When the metathesis reaction WF6 + Al(C2H5)3 → W(C2H5)F5 + Al(C2H5)2F in the gas phase is calculated with transition-state theory with Eckart tunneling on PW6B95-D3(BJ)//ωB97X-D3(BJ) (remark: not checked against measurements), the log₁₀ of the second-order rate constant (cm³ molecule⁻¹ s⁻¹) in the infinite-pressure limit at 100 °C is -16.9, the log₁₀ of the second-order rate constant (cm³ molecule⁻¹ s⁻¹) in the infinite-pressure limit at 200 °C is -16.5, the log₁₀ of the second-order rate constant (cm³ molecule⁻¹ s⁻¹) in the infinite-pressure limit at 300 °C is -16.3 and the log₁₀ of the second-order rate constant (cm³ molecule⁻¹ s⁻¹) in the infinite-pressure limit at 400 °C is -16.0. When the gas-phase addition pathway from MoO2Cl2 + CH3OH to MoO(CH3O)(OH)Cl2 is calculated with transition-state theory with Eckart tunneling on CCSD(T)//ωB97X-D3(BJ) (remark: not checked against measurements; may be far slower at low pressure; its basis overbinds saddles with such heavy atoms, so the barrier is probably too low), the log₁₀ of the second-order rate constant (cm³ molecule⁻¹ s⁻¹) in the infinite-pressure limit at 100 °C is -24.4, the log₁₀ of the second-order rate constant (cm³ molecule⁻¹ s⁻¹) in the infinite-pressure limit at 200 °C is -22.4, the log₁₀ of the second-order rate constant (cm³ molecule⁻¹ s⁻¹) in the infinite-pressure limit at 300 °C is -21.0 and the log₁₀ of the second-order rate constant (cm³ molecule⁻¹ s⁻¹) in the infinite-pressure limit at 400 °C is -20.0. When the gas-phase formation of Al(NH2NH)(CH3)2 and H2 from AlH(CH3)2 and N2H4 by protonolysis is calculated with transition-state theory with Eckart tunneling on PBE0-D3(BJ)//ωB97X-D3(BJ) (remark: the same calculation in ωB97M-V missed its lab check on rates), the log₁₀ of the second-order rate constant (cm³ molecule⁻¹ s⁻¹) in the infinite-pressure limit at 100 °C is -13.4, the log₁₀ of the second-order rate constant (cm³ molecule⁻¹ s⁻¹) in the infinite-pressure limit at 200 °C is -13.5, the log₁₀ of the second-order rate constant (cm³ molecule⁻¹ s⁻¹) in the infinite-pressure limit at 300 °C is -13.5 and the log₁₀ of the second-order rate constant (cm³ molecule⁻¹ s⁻¹) in the infinite-pressure limit at 400 °C is -13.5. When the metathesis reaction Ti(CH3)Cl3 + Si2H6 → TiH(CH3)Cl2 + SiH3SiH2Cl in the gas phase is calculated with transition-state theory with Eckart tunneling on CCSD(T)//ωB97X-D3(BJ) (remark: not checked against measurements; its basis overbinds saddles with such heavy atoms, so the barrier is probably too low), the log₁₀ of the second-order rate constant (cm³ molecule⁻¹ s⁻¹) in the infinite-pressure limit at 100 °C is -30.8, the log₁₀ of the second-order rate constant (cm³ molecule⁻¹ s⁻¹) in the infinite-pressure limit at 200 °C is -27.4, the log₁₀ of the second-order rate constant (cm³ molecule⁻¹ s⁻¹) in the infinite-pressure limit at 300 °C is -25.1 and the log₁₀ of the second-order rate constant (cm³ molecule⁻¹ s⁻¹) in the infinite-pressure limit at 400 °C is -23.6. When the abstraction WCl6(g) + H(g) → WCl5(g) + HCl(g) is calculated with transition-state theory with Eckart tunneling on ωB97M-V//ωB97X-D3(BJ) (remark: not checked against measurements; a lower saddle may exist; strong spin-orbit coupling is left out), the log₁₀ of the second-order rate constant (cm³ molecule⁻¹ s⁻¹) in the infinite-pressure limit at 100 °C is -10.9, the log₁₀ of the second-order rate constant (cm³ molecule⁻¹ s⁻¹) in the infinite-pressure limit at 200 °C is -10.5, the log₁₀ of the second-order rate constant (cm³ molecule⁻¹ s⁻¹) in the infinite-pressure limit at 300 °C is -10.3 and the log₁₀ of the second-order rate constant (cm³ molecule⁻¹ s⁻¹) in the infinite-pressure limit at 400 °C is -10.1. When the metathesis reaction WF6 + SiH2Cl2 → WHF5 + SiHCl2F in the gas phase is calculated with transition-state theory with Eckart tunneling on ωB97M-V//ωB97X-D3(BJ) (remark: not checked against measurements), the log₁₀ of the second-order rate constant (cm³ molecule⁻¹ s⁻¹) in the infinite-pressure limit at 100 °C is -29.5, the log₁₀ of the second-order rate constant (cm³ molecule⁻¹ s⁻¹) in the infinite-pressure limit at 200 °C is -26.4, the log₁₀ of the second-order rate constant (cm³ molecule⁻¹ s⁻¹) in the infinite-pressure limit at 300 °C is -24.3 and the log₁₀ of the second-order rate constant (cm³ molecule⁻¹ s⁻¹) in the infinite-pressure limit at 400 °C is -22.8. We ran transition-state theory with Eckart tunneling on PW6B95-D3(BJ)//ωB97X-D3(BJ) on the gas-phase reaction CH3C(O)OH + Si(CH3)(OSiH3)3 → CH4 + Si(OSiH3)3(OC(O)(CH3)) (second reactant: a molecular model of a methyl; surface modeled: a low-k organosilicate) (remark: not checked against measurements) and found that its log₁₀ of the second-order rate constant (cm³ molecule⁻¹ s⁻¹) in the infinite-pressure limit at 100 °C is -36.6, its log₁₀ of the second-order rate constant (cm³ molecule⁻¹ s⁻¹) in the infinite-pressure limit at 200 °C is -32.4, its log₁₀ of the second-order rate constant (cm³ molecule⁻¹ s⁻¹) in the infinite-pressure limit at 300 °C is -29.6 and its log₁₀ of the second-order rate constant (cm³ molecule⁻¹ s⁻¹) in the infinite-pressure limit at 400 °C is -27.6. When the gas-phase ligand exchange BBr3 + BH3 → BHBr2 + BH2Br is calculated with transition-state theory with Eckart tunneling on PBE0-D3(BJ)//ωB97X-D3(BJ) (remark: not checked against measurements; overstated, as the saddle lies below the reactants), the log₁₀ of the second-order rate constant (cm³ molecule⁻¹ s⁻¹) in the infinite-pressure limit at 100 °C is -10.4, the log₁₀ of the second-order rate constant (cm³ molecule⁻¹ s⁻¹) in the infinite-pressure limit at 200 °C is -10.9, the log₁₀ of the second-order rate constant (cm³ molecule⁻¹ s⁻¹) in the infinite-pressure limit at 300 °C is -11.1 and the log₁₀ of the second-order rate constant (cm³ molecule⁻¹ s⁻¹) in the infinite-pressure limit at 400 °C is -11.3. When the gas-phase formation of Cu(SiHCl2) and HCl from CuCl and SiH2Cl2 by silylation is calculated with transition-state theory with Eckart tunneling on PBE0-D3(BJ)//ωB97X-D3(BJ) (remark: not checked against measurements), the log₁₀ of the second-order rate constant (cm³ molecule⁻¹ s⁻¹) in the infinite-pressure limit at 100 °C is -22.2, the log₁₀ of the second-order rate constant (cm³ molecule⁻¹ s⁻¹) in the infinite-pressure limit at 200 °C is -20.2, the log₁₀ of the second-order rate constant (cm³ molecule⁻¹ s⁻¹) in the infinite-pressure limit at 300 °C is -18.9 and the log₁₀ of the second-order rate constant (cm³ molecule⁻¹ s⁻¹) in the infinite-pressure limit at 400 °C is -17.9. We ran transition-state theory with Eckart tunneling on r2SCAN-D4//ωB97X-D3(BJ) on the gas-phase reaction SiCl(CH3)3 + cyclo[OSiH2OSiH2] → Si(CH3)3(OSiH2OSiH2Cl) (second reactant: a molecular model of a siloxane ring of two Si; surface modeled: silica) (remark: not checked against measurements) and found that its log₁₀ of the second-order rate constant (cm³ molecule⁻¹ s⁻¹) in the infinite-pressure limit at 100 °C is -24.7, its log₁₀ of the second-order rate constant (cm³ molecule⁻¹ s⁻¹) in the infinite-pressure limit at 200 °C is -22.6, its log₁₀ of the second-order rate constant (cm³ molecule⁻¹ s⁻¹) in the infinite-pressure limit at 300 °C is -21.2 and its log₁₀ of the second-order rate constant (cm³ molecule⁻¹ s⁻¹) in the infinite-pressure limit at 400 °C is -20.2. When the gas-phase reaction HfCl4 + Si(OH)(NH2)3 → Hf(OSi(NH2)3)Cl3 + HCl (second reactant: a molecular model of a silanol on nitride; surface modeled: silicon nitride) is calculated with transition-state theory with Eckart tunneling on r2SCAN-D4//ωB97X-D3(BJ) (remark: not checked against measurements; another of the model's groups binds in the highest saddle, which may lie too low; overstated, as the saddle lies below the reactants), the log₁₀ of the second-order rate constant (cm³ molecule⁻¹ s⁻¹) in the infinite-pressure limit at 100 °C is -9.6, the log₁₀ of the second-order rate constant (cm³ molecule⁻¹ s⁻¹) in the infinite-pressure limit at 200 °C is -10.3, the log₁₀ of the second-order rate constant (cm³ molecule⁻¹ s⁻¹) in the infinite-pressure limit at 300 °C is -11.2 and the log₁₀ of the second-order rate constant (cm³ molecule⁻¹ s⁻¹) in the infinite-pressure limit at 400 °C is -11.8. We ran transition-state theory with Eckart tunneling on r2SCAN-D4//ωB97X-D3(BJ) on the gas-phase protolysis Rh(acac)(cod) + HI → Rh(cod)I + Hacac (Hacac: acetylacetone (enol), acac: acetylacetonate, cod: 1,5-cyclooctadiene) (remark: the same calculation in ωB97M-V missed its lab check on rates) and found that its log₁₀ of the second-order rate constant (cm³ molecule⁻¹ s⁻¹) in the infinite-pressure limit at 100 °C is -15.2, its log₁₀ of the second-order rate constant (cm³ molecule⁻¹ s⁻¹) in the infinite-pressure limit at 200 °C is -15.0, its log₁₀ of the second-order rate constant (cm³ molecule⁻¹ s⁻¹) in the infinite-pressure limit at 300 °C is -14.8 and its log₁₀ of the second-order rate constant (cm³ molecule⁻¹ s⁻¹) in the infinite-pressure limit at 400 °C is -14.7. We ran transition-state theory with Eckart tunneling on PBE0-D3(BJ)//ωB97X-D3(BJ) on the vapor-phase conversion of Si(CH3)3(N(CH3)2) to SiCl(CH3)2(N(CH3)2) through ligand exchange with SiH2Cl2 (coproduct SiH2ClCH3) (remark: not checked against measurements) and found that its log₁₀ of the second-order rate constant (cm³ molecule⁻¹ s⁻¹) in the infinite-pressure limit at 100 °C is -41.2, its log₁₀ of the second-order rate constant (cm³ molecule⁻¹ s⁻¹) in the infinite-pressure limit at 200 °C is -35.8, its log₁₀ of the second-order rate constant (cm³ molecule⁻¹ s⁻¹) in the infinite-pressure limit at 300 °C is -32.3 and its log₁₀ of the second-order rate constant (cm³ molecule⁻¹ s⁻¹) in the infinite-pressure limit at 400 °C is -29.8. We ran transition-state theory with Eckart tunneling on ωB97M-V//ωB97X-D3(BJ) on the gas-phase reaction WF6 + SiH(OSiH3)3 → W(Si(OSiH3)3)F5 + HF (second reactant: a molecular model of a hydride; surface modeled: silica) (remark: not checked against measurements) and found that its log₁₀ of the second-order rate constant (cm³ molecule⁻¹ s⁻¹) in the infinite-pressure limit at 100 °C is -44.4, its log₁₀ of the second-order rate constant (cm³ molecule⁻¹ s⁻¹) in the infinite-pressure limit at 200 °C is -38.2, its log₁₀ of the second-order rate constant (cm³ molecule⁻¹ s⁻¹) in the infinite-pressure limit at 300 °C is -34.1 and its log₁₀ of the second-order rate constant (cm³ molecule⁻¹ s⁻¹) in the infinite-pressure limit at 400 °C is -31.1. We ran transition-state theory with Eckart tunneling on PW6B95-D3(BJ)//ωB97X-D3(BJ) on the gas-phase formation of SiBr3I and HBr from SiBr4 and HI by protonolysis (remark: the same calculation in ωB97M-V missed its lab check on rates) and found that its log₁₀ of the second-order rate constant (cm³ molecule⁻¹ s⁻¹) in the infinite-pressure limit at 100 °C is -35.8, its log₁₀ of the second-order rate constant (cm³ molecule⁻¹ s⁻¹) in the infinite-pressure limit at 200 °C is -30.9, its log₁₀ of the second-order rate constant (cm³ molecule⁻¹ s⁻¹) in the infinite-pressure limit at 300 °C is -27.7 and its log₁₀ of the second-order rate constant (cm³ molecule⁻¹ s⁻¹) in the infinite-pressure limit at 400 °C is -25.4. When the vapor-phase reaction of SiH3N(CH3)2 with Zn(C2H5)2 to form SiH2(CH2CH3)(N(CH3)2) and ZnH(C2H5) is calculated with transition-state theory with Eckart tunneling on PW6B95-D3(BJ)//ωB97X-D3(BJ) (remark: not checked against measurements), the log₁₀ of the second-order rate constant (cm³ molecule⁻¹ s⁻¹) in the infinite-pressure limit at 100 °C is -27.9, the log₁₀ of the second-order rate constant (cm³ molecule⁻¹ s⁻¹) in the infinite-pressure limit at 200 °C is -25.5, the log₁₀ of the second-order rate constant (cm³ molecule⁻¹ s⁻¹) in the infinite-pressure limit at 300 °C is -23.9 and the log₁₀ of the second-order rate constant (cm³ molecule⁻¹ s⁻¹) in the infinite-pressure limit at 400 °C is -22.8. We ran transition-state theory with Eckart tunneling on PW6B95-D3(BJ)//ωB97X-D3(BJ) on the gas-phase insertion pathway from RhCl(PF3)2 + SiH2 to Rh(SiH2Cl)(PF3)2 (remark: the same calculation in ωB97M-V missed its lab check on rates; in ωB97M-V at 300 °C it's limited by collisions, so only an upper bound; overstated, as the saddle lies below the reactants; may be far slower at low pressure) and found that its log₁₀ of the second-order rate constant (cm³ molecule⁻¹ s⁻¹) in the infinite-pressure limit at 100 °C is -9.4, its log₁₀ of the second-order rate constant (cm³ molecule⁻¹ s⁻¹) in the infinite-pressure limit at 200 °C is -9.3, its log₁₀ of the second-order rate constant (cm³ molecule⁻¹ s⁻¹) in the infinite-pressure limit at 300 °C is -9.3 and its log₁₀ of the second-order rate constant (cm³ molecule⁻¹ s⁻¹) in the infinite-pressure limit at 400 °C is -9.2. We ran transition-state theory with Eckart tunneling on PW6B95-D3(BJ)//ωB97X-D3(BJ) on the gas-phase reaction HfCl4 + Si(NH2)(OSiH3)3 → Hf(NH2)Cl3 + SiCl(OSiH3)3 (second reactant: a molecular model of an amino group on oxide; surface modeled: silicon oxynitride) (remark: not checked against measurements; the pair has a much lower bound form, so the molecule may stay on the site instead; another of the model's groups binds in the highest saddle, which may lie too low; overstated, as the saddle lies below the reactants) and found that its log₁₀ of the second-order rate constant (cm³ molecule⁻¹ s⁻¹) in the infinite-pressure limit at 100 °C is -17.3, its log₁₀ of the second-order rate constant (cm³ molecule⁻¹ s⁻¹) in the infinite-pressure limit at 200 °C is -17.4, its log₁₀ of the second-order rate constant (cm³ molecule⁻¹ s⁻¹) in the infinite-pressure limit at 300 °C is -17.4 and its log₁₀ of the second-order rate constant (cm³ molecule⁻¹ s⁻¹) in the infinite-pressure limit at 400 °C is -17.4. When the metathesis reaction SiCl(CH3)3 + Zn(C2H5)2 → Si(CH2CH3)(CH3)3 + Zn(C2H5)Cl in the gas phase is calculated with transition-state theory with Eckart tunneling on PW6B95-D3(BJ)//ωB97X-D3(BJ) (remark: not checked against measurements), the log₁₀ of the second-order rate constant (cm³ molecule⁻¹ s⁻¹) in the infinite-pressure limit at 100 °C is -33.2, the log₁₀ of the second-order rate constant (cm³ molecule⁻¹ s⁻¹) in the infinite-pressure limit at 200 °C is -29.6, the log₁₀ of the second-order rate constant (cm³ molecule⁻¹ s⁻¹) in the infinite-pressure limit at 300 °C is -27.2 and the log₁₀ of the second-order rate constant (cm³ molecule⁻¹ s⁻¹) in the infinite-pressure limit at 400 °C is -25.5. When the gas-phase formation of NbBr4Cl and HBr from NbBr5 and HCl by protonolysis is calculated with transition-state theory with Eckart tunneling on PW6B95-D3(BJ)//ωB97X-D3(BJ) (remark: the same calculation in ωB97M-V missed its lab check on rates), the log₁₀ of the second-order rate constant (cm³ molecule⁻¹ s⁻¹) in the infinite-pressure limit at 100 °C is -16.0, the log₁₀ of the second-order rate constant (cm³ molecule⁻¹ s⁻¹) in the infinite-pressure limit at 200 °C is -15.4, the log₁₀ of the second-order rate constant (cm³ molecule⁻¹ s⁻¹) in the infinite-pressure limit at 300 °C is -15.0 and the log₁₀ of the second-order rate constant (cm³ molecule⁻¹ s⁻¹) in the infinite-pressure limit at 400 °C is -14.6. We ran transition-state theory with Eckart tunneling on r2SCAN-D4//ωB97X-D3(BJ) on the gas-phase reaction RuO4 + Si(NH2)4 → RuO3(NHSi(NH2)3)(OH) (second reactant: a molecular model of an amino group; surface modeled: silicon nitride) (remark: not checked against measurements; spin-contaminated; part of the path wasn't followed, so the barrier may be higher) and found that its log₁₀ of the second-order rate constant (cm³ molecule⁻¹ s⁻¹) in the infinite-pressure limit at 100 °C is -27.6, its log₁₀ of the second-order rate constant (cm³ molecule⁻¹ s⁻¹) in the infinite-pressure limit at 200 °C is -24.7, its log₁₀ of the second-order rate constant (cm³ molecule⁻¹ s⁻¹) in the infinite-pressure limit at 300 °C is -22.8 and its log₁₀ of the second-order rate constant (cm³ molecule⁻¹ s⁻¹) in the infinite-pressure limit at 400 °C is -21.4. When the gas-phase oxygen transfer MoOF4 + CO → MoF4 + CO2 is calculated with transition-state theory with Eckart tunneling on r2SCAN-D4//ωB97X-D3(BJ) (remark: the same calculation in ωB97M-V missed its lab check on rates; spin-contaminated; part of the path wasn't followed, so the barrier may be higher; needs a change of spin, so may be far slower), the log10 k_HPL (singlet pathway, T = 100 °C, k in cm³/molecule/s) is -34.4, the log10 k_HPL (singlet pathway, T = 200 °C, k in cm³/molecule/s) is -29.8, the log10 k_HPL (singlet pathway, T = 300 °C, k in cm³/molecule/s) is -26.8 and the log10 k_HPL (singlet pathway, T = 400 °C, k in cm³/molecule/s) is -24.6. We ran transition-state theory with Eckart tunneling on ωB97M-V//ωB97X-D3(BJ) on the gas-phase reaction Mo(CO)5 + Si(OH)2(OSiH3)2 → MoH(OSi(OH)(OSiH3)2)(CO)5 (second reactant: a molecular model of a geminal silanol; surface modeled: silica) (remark: not checked against measurements) and found that its log₁₀ of the second-order rate constant (cm³ molecule⁻¹ s⁻¹) in the infinite-pressure limit at 100 °C is -24.6, its log₁₀ of the second-order rate constant (cm³ molecule⁻¹ s⁻¹) in the infinite-pressure limit at 200 °C is -22.9, its log₁₀ of the second-order rate constant (cm³ molecule⁻¹ s⁻¹) in the infinite-pressure limit at 300 °C is -21.7 and its log₁₀ of the second-order rate constant (cm³ molecule⁻¹ s⁻¹) in the infinite-pressure limit at 400 °C is -20.9. When the gas-phase reaction WCl5 + cyclo[OSiH2OSiH2OSiH2] → W(OSiH2OSiH2OSiH2Cl)Cl4 (second reactant: a molecular model of a siloxane ring of three Si; surface modeled: silica) is calculated with transition-state theory with Eckart tunneling on PBE0-D3(BJ)//ωB97X-D3(BJ) (remark: not checked against measurements; strong spin-orbit coupling is left out), the log₁₀ of the second-order rate constant (cm³ molecule⁻¹ s⁻¹) in the infinite-pressure limit at 100 °C is -20.3, the log₁₀ of the second-order rate constant (cm³ molecule⁻¹ s⁻¹) in the infinite-pressure limit at 200 °C is -19.2, the log₁₀ of the second-order rate constant (cm³ molecule⁻¹ s⁻¹) in the infinite-pressure limit at 300 °C is -18.4 and the log₁₀ of the second-order rate constant (cm³ molecule⁻¹ s⁻¹) in the infinite-pressure limit at 400 °C is -17.8. We ran transition-state theory with Eckart tunneling on ωB97M-V//ωB97X-D3(BJ) on the gas-phase formation of Ta(HCOO)Br4 and HBr from TaBr5 and HCOOH by protonolysis (remark: this method missed its lab check on rates; overstated, as the saddle lies below the reactants; another path may be far faster) and found that its log₁₀ of the second-order rate constant (cm³ molecule⁻¹ s⁻¹) in the infinite-pressure limit at 100 °C is -13.1, its log₁₀ of the second-order rate constant (cm³ molecule⁻¹ s⁻¹) in the infinite-pressure limit at 200 °C is -13.3, its log₁₀ of the second-order rate constant (cm³ molecule⁻¹ s⁻¹) in the infinite-pressure limit at 300 °C is -13.4 and its log₁₀ of the second-order rate constant (cm³ molecule⁻¹ s⁻¹) in the infinite-pressure limit at 400 °C is -13.4. When the gas-phase reaction Al(CH3CH(CH3)O)(CH3)2 + Si(NH2)4 → Al(NHSi(NH2)3)(CH3)2 + CH3CH(CH3)OH (second reactant: a molecular model of an amino group; surface modeled: silicon nitride) is calculated with transition-state theory with Eckart tunneling on PW6B95-D3(BJ)//ωB97X-D3(BJ) (remark: not checked against measurements; overstated, as the saddle lies below the reactants), the log₁₀ of the second-order rate constant (cm³ molecule⁻¹ s⁻¹) in the infinite-pressure limit at 100 °C is -12.7, the log₁₀ of the second-order rate constant (cm³ molecule⁻¹ s⁻¹) in the infinite-pressure limit at 200 °C is -13.4, the log₁₀ of the second-order rate constant (cm³ molecule⁻¹ s⁻¹) in the infinite-pressure limit at 300 °C is -13.9 and the log₁₀ of the second-order rate constant (cm³ molecule⁻¹ s⁻¹) in the infinite-pressure limit at 400 °C is -14.2. When SiH3N(CH3)2 + NH2 → SiH2N(CH3)2 + NH3 (abstraction, gas phase) is calculated with transition-state theory with Eckart tunneling on PBE0-D3(BJ)//ωB97X-D3(BJ), the log₁₀ of the second-order rate constant (cm³ molecule⁻¹ s⁻¹) in the infinite-pressure limit at 100 °C is -12.8, the log₁₀ of the second-order rate constant (cm³ molecule⁻¹ s⁻¹) in the infinite-pressure limit at 200 °C is -12.8, the log₁₀ of the second-order rate constant (cm³ molecule⁻¹ s⁻¹) in the infinite-pressure limit at 300 °C is -12.8 and the log₁₀ of the second-order rate constant (cm³ molecule⁻¹ s⁻¹) in the infinite-pressure limit at 400 °C is -12.8. We ran transition-state theory with Eckart tunneling on r2SCAN-D4//ωB97X-D3(BJ) on the metathesis reaction Ta(CH3)3Cl2 + SiH2Cl2 → Ta(CH3)2Cl3 + SiH2ClCH3 in the gas phase (remark: not checked against measurements) and found that its log₁₀ of the second-order rate constant (cm³ molecule⁻¹ s⁻¹) in the infinite-pressure limit at 100 °C is -35.7, its log₁₀ of the second-order rate constant (cm³ molecule⁻¹ s⁻¹) in the infinite-pressure limit at 200 °C is -31.4, its log₁₀ of the second-order rate constant (cm³ molecule⁻¹ s⁻¹) in the infinite-pressure limit at 300 °C is -28.6 and its log₁₀ of the second-order rate constant (cm³ molecule⁻¹ s⁻¹) in the infinite-pressure limit at 400 °C is -26.5. When the gas-phase ligand exchange Ni(CH2CHCH2)Cp + Al(CH3)3 → Ni(CH2CHCH2)(CH3) + Al(CH3)2Cp is calculated with transition-state theory with Eckart tunneling on PBE0-D3(BJ)//ωB97X-D3(BJ) (remark: not checked against measurements; in ωB97M-V at 300 °C it's limited by the products' separation, so only an upper bound), the log₁₀ of the second-order rate constant (cm³ molecule⁻¹ s⁻¹) in the infinite-pressure limit at 100 °C is -26.6, the log₁₀ of the second-order rate constant (cm³ molecule⁻¹ s⁻¹) in the infinite-pressure limit at 200 °C is -22.7, the log₁₀ of the second-order rate constant (cm³ molecule⁻¹ s⁻¹) in the infinite-pressure limit at 300 °C is -20.1 and the log₁₀ of the second-order rate constant (cm³ molecule⁻¹ s⁻¹) in the infinite-pressure limit at 400 °C is -18.8. When the gas-phase oxidative addition CoCp(CO) + CH4 → CoH(CH3)Cp(CO) is calculated with transition-state theory with Eckart tunneling on CCSD(T)//ωB97X-D3(BJ) (remark: the same calculation in ωB97M-V missed its lab check on rates; needs a change of spin, so may be far slower; may be far slower at low pressure; its basis overbinds saddles with such heavy atoms, so the barrier is probably too low), the log10 k_HPL (singlet pathway, T = 100 °C, k in cm³/molecule/s) is -17.1, the log10 k_HPL (singlet pathway, T = 200 °C, k in cm³/molecule/s) is -16.4, the log10 k_HPL (singlet pathway, T = 300 °C, k in cm³/molecule/s) is -15.9 and the log10 k_HPL (singlet pathway, T = 400 °C, k in cm³/molecule/s) is -15.5. When the gas-phase ligand exchange BCl3 + Si2H6 → BHCl2 + SiH3SiH2Cl is calculated with transition-state theory with Eckart tunneling on CCSD(T)//ωB97X-D3(BJ) (remark: not checked against measurements), the log₁₀ of the second-order rate constant (cm³ molecule⁻¹ s⁻¹) in the infinite-pressure limit at 100 °C is -28.7, the log₁₀ of the second-order rate constant (cm³ molecule⁻¹ s⁻¹) in the infinite-pressure limit at 200 °C is -25.5, the log₁₀ of the second-order rate constant (cm³ molecule⁻¹ s⁻¹) in the infinite-pressure limit at 300 °C is -23.5 and the log₁₀ of the second-order rate constant (cm³ molecule⁻¹ s⁻¹) in the infinite-pressure limit at 400 °C is -22.0. When the gas-phase reaction Hf(CH3O)3Cp + cyclo[OSiH2OSiH2] → Hf(OSiH2OSiH2OCH3)(CH3O)2Cp (second reactant: a molecular model of a siloxane ring of two Si; surface modeled: silica) is calculated with transition-state theory with Eckart tunneling on PBE0-D3(BJ)//ωB97X-D3(BJ) (remark: not checked against measurements; in ωB97M-V at 300 °C it's limited by collisions, so only an upper bound; overstated, as the saddle lies below the reactants), the log₁₀ of the second-order rate constant (cm³ molecule⁻¹ s⁻¹) in the infinite-pressure limit at 100 °C is -9.6, the log₁₀ of the second-order rate constant (cm³ molecule⁻¹ s⁻¹) in the infinite-pressure limit at 200 °C is -9.5, the log₁₀ of the second-order rate constant (cm³ molecule⁻¹ s⁻¹) in the infinite-pressure limit at 300 °C is -9.5 and the log₁₀ of the second-order rate constant (cm³ molecule⁻¹ s⁻¹) in the infinite-pressure limit at 400 °C is -9.5.